Calculated properties

Formula; Symmetry; Case; Theory; Remark; Relative reduction in κph (300 K) [%]; Increase in thermal resistivity at 300 K [m K/kW]
4H-SiC; -; Mn in an interstitial position (Mn_i), 4H polytype, charge +1, no free-carrier scattering, 1e20 defects/cm³, averaged over directions; HSE06 (partly with r2SCAN force constants) + T-matrix and Boltzmann transport; "the same calculation in r2SCAN missed its lab check on dopants that give free carriers; the defect's scattering is probably a little low"; 50; 2.1
C; No. 227; Fe in an interstitial position (Fe_i), charge -2, no free-carrier scattering, 1e20 defects/cm³; HSE06 (partly with r2SCAN force constants) + T-matrix and Boltzmann transport; "the same calculation in r2SCAN missed its lab check on dopants that give free carriers; from a small supercell, whose images affect the defect strongly"; 82; 1.8